{"formula": "Zr3FeIr2Ga2Al", "sg": "Cm", "xc": "r2SCAN", "Fe–Al nearest-neighbor distance [angstrom]": 2.48, "Fe–Ga nearest-neighbor distance [angstrom]": 2.49, "Ir–Al nearest-neighbor distance [angstrom]": 2.62, "Zr–Ir nearest-neighbor distance [angstrom]": 2.77}
{"formula": "Y2La", "sg": "C2/m", "xc": "r2SCAN", "NN Y–Y separation [angstrom]": 3.54, "NN La–La separation [angstrom]": 3.57}
{"formula": "CaNiCu11", "sg": "C2/m", "xc": "r2SCAN", "NN Cu–Cu separation [angstrom]": 2.39, "Ni–Cu nearest-neighbor distance [angstrom]": 2.39, "Ca–Cu nearest-neighbor distance [angstrom]": 2.97}
{"formula": "Sr3Ce2ZrP6", "sg": "C2/m", "xc": "r2SCAN+rVV10", "Zr–P nearest-neighbor distance [angstrom]": 2.73, "Ce–P nearest-neighbor distance [angstrom]": 2.84, "Sr–P nearest-neighbor distance [angstrom]": 3.05}
{"formula": "NpCeK2N4", "sg": "P2/m", "xc": "r2SCAN", "Np–N nearest-neighbor distance [angstrom]": 2.06, "Ce–N nearest-neighbor distance [angstrom]": 2.33, "K–N nearest-neighbor distance [angstrom]": 2.87}
{"formula": "OsAg3I2Br6", "sg": "C2/m", "xc": "r2SCAN+rVV10", "Os–Br nearest-neighbor distance [angstrom]": 2.48, "Ag–I nearest-neighbor distance [angstrom]": 2.80}
{"formula": "VZnKCl6", "sg": "C2/c", "xc": "r2SCAN+U+rVV10", "V–Cl nearest-neighbor distance [angstrom]": 2.37, "Zn–Cl nearest-neighbor distance [angstrom]": 2.43, "K–Cl nearest-neighbor distance [angstrom]": 3.07}
{"formula": "Ca2Sr", "sg": "I4/mmm", "xc": "r2SCAN", "NN Ca–Ca separation [angstrom]": 3.92, "NN Sr–Sr separation [angstrom]": 4.07}
{"formula": "AuRb2SbBr6", "sg": "P1", "xc": "r2SCAN+rVV10", "Au–Br nearest-neighbor distance [angstrom]": 2.40, "Sb–Br nearest-neighbor distance [angstrom]": 2.64, "Rb–Br nearest-neighbor distance [angstrom]": 3.39}
{"formula": "SrSbAsO6", "sg": "P312", "xc": "r2SCAN", "As–O nearest-neighbor distance [angstrom]": 1.85, "Sb–O nearest-neighbor distance [angstrom]": 1.99, "Sr–O nearest-neighbor distance [angstrom]": 2.54}
{"formula": "Ni2PaH6", "sg": "P6/mmm", "xc": "r2SCAN", "Ni–H nearest-neighbor distance [angstrom]": 1.64, "Pa–H nearest-neighbor distance [angstrom]": 2.40}
{"formula": "BPSe4", "sg": "I-4", "xc": "r2SCAN", "B–Se nearest-neighbor distance [angstrom]": 2.06, "P–Se nearest-neighbor distance [angstrom]": 2.24}
{"formula": "Zn6Mg5", "sg": "Cmmm", "xc": "r2SCAN", "NN Zn–Zn separation [angstrom]": 2.47, "Mg–Zn nearest-neighbor distance [angstrom]": 2.80}
{"formula": "Li4AmB2O6", "sg": "P4_2/mnm", "xc": "r2SCAN", "B–O nearest-neighbor distance [angstrom]": 1.38, "Li–O nearest-neighbor distance [angstrom]": 1.94, "Am–O nearest-neighbor distance [angstrom]": 2.49}
{"formula": "Al2Ni6Y3", "sg": "Im-3m", "xc": "r2SCAN", "Ni–Al nearest-neighbor distance [angstrom]": 2.45, "Y–Ni nearest-neighbor distance [angstrom]": 2.78}
{"formula": "Hf2PtZn", "sg": "P4/mmm", "xc": "r2SCAN", "Hf–Pt nearest-neighbor distance [angstrom]": 2.85, "Hf–Zn nearest-neighbor distance [angstrom]": 2.86}
{"formula": "Zn5Pt2Y4", "sg": "P2/m", "xc": "r2SCAN", "NN Zn–Zn separation [angstrom]": 2.58, "Pt–Zn nearest-neighbor distance [angstrom]": 2.68, "Y–Pt nearest-neighbor distance [angstrom]": 2.80}
{"formula": "TlCrS2O8", "sg": "P-3", "xc": "r2SCAN+U", "S–O nearest-neighbor distance [angstrom]": 1.46, "Cr–O nearest-neighbor distance [angstrom]": 1.98, "Tl–O nearest-neighbor distance [angstrom]": 2.96}
{"formula": "In3Sr4", "sg": "R-3", "xc": "r2SCAN", "Sr–In nearest-neighbor distance [angstrom]": 3.33, "NN Sr–Sr separation [angstrom]": 3.54}
{"formula": "Co2Fe3V", "sg": "C2/m", "xc": "r2SCAN", "Fe–Co nearest-neighbor distance [angstrom]": 2.45, "V–Fe nearest-neighbor distance [angstrom]": 2.46}
{"formula": "Ti2Ga3Al4", "sg": "C2/m", "xc": "r2SCAN", "NN Al–Al separation [angstrom]": 2.67, "Ti–Ga nearest-neighbor distance [angstrom]": 2.67, "NN Ga–Ga separation [angstrom]": 2.69}
{"formula": "MgFe4P4O16", "sg": "P1", "xc": "r2SCAN+U", "P–O nearest-neighbor distance [angstrom]": 1.51, "Fe–O nearest-neighbor distance [angstrom]": 1.86, "Mg–O nearest-neighbor distance [angstrom]": 1.96}
{"formula": "PbAg3F7", "sg": "Cm", "xc": "r2SCAN", "Pb–F nearest-neighbor distance [angstrom]": 2.12, "Ag–F nearest-neighbor distance [angstrom]": 2.29}
{"formula": "Al6RuCoLa2", "sg": "Fm-3m", "xc": "r2SCAN", "Co–Al nearest-neighbor distance [angstrom]": 2.26, "Ru–Al nearest-neighbor distance [angstrom]": 2.38, "La–Al nearest-neighbor distance [angstrom]": 3.28}
{"formula": "Cs2NaCl3", "sg": "Cmcm", "xc": "r2SCAN+rVV10", "Na–Cl nearest-neighbor distance [angstrom]": 2.63, "Cs–Cl nearest-neighbor distance [angstrom]": 3.44}
{"formula": "C2H3CdCl2N3S", "sg": "P2_1/c", "xc": "r2SCAN+rVV10", "N–H nearest-neighbor distance [angstrom]": 1.01, "C–H nearest-neighbor distance [angstrom]": 1.08, "C–N nearest-neighbor distance [angstrom]": 1.29, "C–S nearest-neighbor distance [angstrom]": 1.72, "Cd–N nearest-neighbor distance [angstrom]": 2.33, "H–Cl nearest-neighbor distance [angstrom]": 2.36}
{"formula": "Ag2MgTiS4", "sg": "I-4", "xc": "r2SCAN", "Ti–S nearest-neighbor distance [angstrom]": 2.28, "Mg–S nearest-neighbor distance [angstrom]": 2.44, "Ag–S nearest-neighbor distance [angstrom]": 2.55}
{"formula": "Rb4AtBr3", "sg": "Cmmm", "xc": "r2SCAN+rVV10", "Rb–Br nearest-neighbor distance [angstrom]": 3.39, "Rb–At nearest-neighbor distance [angstrom]": 3.62}
{"formula": "MoNb4Ti4", "sg": "I4/mmm", "xc": "r2SCAN", "Ti–Mo nearest-neighbor distance [angstrom]": 2.70, "NN Nb–Nb separation [angstrom]": 2.79}
{"formula": "yttrium sulphate", "sg": "C2/c", "xc": "r2SCAN", "S–O nearest-neighbor distance [angstrom]": 1.46, "Y–O nearest-neighbor distance [angstrom]": 2.23}
{"formula": "C10H10FNO3S", "sg": "P-1", "xc": "r2SCAN+rVV10", "H–N nearest-neighbor distance [angstrom]": 1.03, "C–H nearest-neighbor distance [angstrom]": 1.08, "C–O nearest-neighbor distance [angstrom]": 1.21, "C–F nearest-neighbor distance [angstrom]": 1.35, "NN C–C separation [angstrom]": 1.38, "O–S nearest-neighbor distance [angstrom]": 1.52}
{"formula": "Zn4RhLa", "sg": "F-43m", "xc": "r2SCAN", "NN Zn–Zn separation [angstrom]": 2.56, "Rh–Zn nearest-neighbor distance [angstrom]": 3.06, "La–Zn nearest-neighbor distance [angstrom]": 3.07}